DFT-PBE run on HfZr3O8 (Pmm2), F substituting for O (site 1 of 6), 12.5% F finished: total magnetization of the cell = 0.987 μB, maximum local spin moment = 0.138 μB
PBE+rVV10L run on In2SbI, selenium on the iodine site in a sheet, with 25% selenium (remark: doubtful: the moment doesn't fit the electron count, so bands are partly filled on this k-mesh) finished: total magnetization of the cell = 0.556 μB, maximum local spin moment = 0.056 μB
DFT (LDA) run on Ge2SSe, antimony on the sulfur site (site 1 of 2) in a sheet, with 12.5% antimony (remark: doubtful) finished: total magnetization of the cell = 0.377 μB, maximum local spin moment = 0.096 μB
PW91 run on ZrSSe, neutral selenium monovacancy (site 2 of 3) in a sheet, 24-site supercell (remark: doubtful: the moment doesn't fit the electron count, so bands are partly filled on this k-mesh) finished: total magnetization of the cell = 0.542 μB, maximum local spin moment = 0.109 μB
DFT-PBEsol run on indium germanate (#227), lead on the indium site, substitution level 1/8 (remark: doubtful) finished: total magnetization of the cell = 0.104 μB, maximum local spin moment = 0.027 μB
DFT-PBEsol run on tetragonal hafnia, tantalum on the hafnium site, substitution level 1/8 finished: total magnetization of the cell = 1 μB, maximum local spin moment = 0.678 μB
DFT-PBEsol run on gallium selenide, neutral gallium antisite on the selenium site in a sheet, 36-site supercell finished: total magnetization of the cell = 1 μB, maximum local spin moment = 0.121 μB
DFT-PBE run on W4S3Se5 (P3m1), neutral Se-on-W antisite (site 3 of 4), 36-atom cell finished: total magnetization of the cell = 0.000 μB, maximum local spin moment = 0.000 μB
DFT-PBE run on Li2TaNbO6 (#146), tungsten on the tantalum site, substitution level 1/4 (remark: doubtful) finished: total magnetization of the cell = 0.333 μB, maximum local spin moment = 0.139 μB
DFT (LDA) run on GaAl5As6 (Cm), Pb substituting for Al (site 4 of 5), 6.67% Pb (remark: doubtful) finished: total magnetization of the cell = 0.000 μB, maximum local spin moment = 0.000 μB
PBEsol+D3(BJ) run on CdZn3O4 (#156), nitrogen on the oxygen site (site 1 of 4), with 6.25% nitrogen (remark: doubtful) finished: total magnetization of the cell = 0.165 μB, maximum local spin moment = 0.076 μB
DFT-r2SCAN run on CuAlTi2O6 (#146), neutral aluminum monovacancy, 40-site supercell finished: total magnetization of the cell = 3 μB, maximum local spin moment = 0.594 μB
DFT-PBE run on Ga2Al2BP5 (#8), neutral phosphorus monovacancy (next to 3 B and 1 Ga), 30-site supercell finished: total magnetization of the cell = 0.913 μB, maximum local spin moment = 0.127 μB
mBJ run on InAl5PAs5 (#8), neutral arsenic monovacancy (site 5 of 5), 36-site supercell finished: total magnetization of the cell = 1 μB, maximum local spin moment = 0.075 μB
DFT-PBEsol run on GaAl2N3 (#186), silicon on the gallium site, with 25% silicon (remark: doubtful) finished: total magnetization of the cell = 0.213 μB, maximum local spin moment = 0.043 μB
DFT-r2SCAN run on iron trigallide (#136), manganese on the iron site, with 25% manganese (remark: doubtful) finished: total magnetization of the cell = 1 μB, maximum local spin moment = 1.716 μB
DFT-PBE run on Ga5AlPAs5 (#6), neutral arsenic monovacancy (site 5 of 5), 24-site supercell (remark: doubtful) finished: total magnetization of the cell = 0.330 μB, maximum local spin moment = 0.045 μB
DFT (LDA) run on LiSbSn2O6 (R3), neutral Sn vacancy (site 1 of 2), 30-atom cell (remark: doubtful) finished: total magnetization of the cell = 0.115 μB, maximum local spin moment = 0.036 μB
HSE03 run on CrNbS4 (#187), neutral sulfur monovacancy (next to 3 Cr), 24-site supercell finished: total magnetization of the cell = 13.79 μB, maximum local spin moment = 2.590 μB
DFT-r2SCAN run on disilicon dinitride oxide (#36), antimony on the silicon site, substitution level 1/12 finished: total magnetization of the cell = 1 μB, maximum local spin moment = 0.220 μB
SCAN run on Li2ZrTeO6 (#146), neutral zirconium monovacancy, 40-site supercell finished: total magnetization of the cell = 4.002 μB, maximum local spin moment = 0.649 μB
mBJ run on PbB2GeO6 (#148), zinc on the boron site, substitution level 1/8 finished: total magnetization of the cell = 1 μB, maximum local spin moment = 0.197 μB
DFT-PBE run on Hf2Zr3S10, Cl substituting for S (site 2 of 5) in a sheet, 1 in 20 (remark: doubtful) finished: total magnetization of the cell = 0.332 μB, maximum local spin moment = 0.034 μB
DFT-PBEsol run on rutile-type nickel(II) fluoride, oxygen on the fluorine site, doped at 1 in 16, biaxially strained by -0.8% in the (001) plane finished: total magnetization of the cell = 1 μB, maximum local spin moment = 1.617 μB